Calculated properties

[ωB97M-V//PBE0-D3(BJ)] the gas-phase reaction [In(OEt)3]2 → 2 In(OEt)3 (remark: not checked against measurements): dissociation enthalpy at 298 K = 237.1 kJ mol⁻¹, G(products) − G(reactants) at 298 K and 1 bar = 171 kJ mol⁻¹, G(products) − G(reactants) at 500 K and 1 bar = 125 kJ mol⁻¹, G(products) − G(reactants) at 700 K and 1 bar = 79 kJ mol⁻¹
[LDA on r2SCAN+rVV10 geometries] Pca2_1 HfO₂ (111) slab in vacuum (5 cation layers), P ∥ c, 2 × (O → NH) per face, 45 Å² cell (remark: not checked against measurements): energy of the parent bulk crystal relative to the bulk monoclinic (P21/c) phase = 48.6 meV per cation
[PBEsol ΔSCF on r2SCAN+rVV10 geometries] low-cristobalite SiO₂ (101) facet terminated by single silanols at 4.9/nm², Mo atom (in Cl3MoO; bonded to O and 3 Cl, and to O of the surface) of the adsorbed product of the step O-H* + MoOCl4 → O-MoOCl3* + HCl, surface concentration Γ = 0.61 nm⁻² (remark: its lab check passed, but had no case like this; its calibration, in a metal, may not carry over; the product may have lower forms; less sure, as electrons probably drifted into a level that the hole pulls down; functionals disagree widely; less sure for a transition metal in a compound): Mo 3d5/2 BE (vs. E_vac of the adsorbate-free surface, one-point calibration to experiment) = 238.95 eV
[scalar-relativistic PBE0] isolated neutral Mn–Co diatomic system, pair energy minus the sum of the isolated-atom energies, lowest state found (remark: not checked against measurements): pair interaction energy at an interatomic distance of 2 Å = 0.082 eV